Calculated properties

Within r2SCAN, Cs2P2SO5 [#44] (-1% equibiaxial strain in (001)) is found to have a first-shell S bond distance (max.) of 2.137 Å and an out-of-plane strain ε_⊥ for the (001) orientation of 0.814 %.